Calculated properties

Hf2NbTa2C5 in Imm2 by GGA-PBE → energy of formation -0.80 eV per atom